First-principles data

At the r²SCAN-L level, Mo2SSeTe2 [Pm, no. 6] (remark: doubtful: it includes the strain energy of another functional's geometry) shows an energy of mixing from Mo2STe3 and Mo2SSe3 in the Pm structure of -33.53 meV/atom.
According to revTPSS, Mo2STeSe2 [Pm] (remark: doubtful: it includes the strain energy of another functional's geometry) has an energy of mixing from Mo2STe3 and Mo2SSe3 in the Pm structure of -11.73 meV/atom.